| Compound | Case | Theory | Remark | C_Q(¹¹⁵In) [MHz] |
|---|---|---|---|---|
| reduced-density amorphous InGaZnO4 (ρ = 5.24 g cm⁻³) | In atom (bonded to 6 O; 3.74 Å from the defect) at an O vacancy holding one H (charge -1; as H on metal; the missing O was bonded to 1 In, 1 Ga and 1 Zn; nearest metals In at 1.5 Å, Ga at 1.7 Å, Zn at 1.9 Å, Zn at 3.4 Å and Zn at 3.4 Å) | LAK on r2SCAN geometries | such values missed their lab check, which had only other elements; a learned potential made the glass; metals trap two of the electrons, and in HSE06 such forms are almost never as stable as charge +1 | 163 |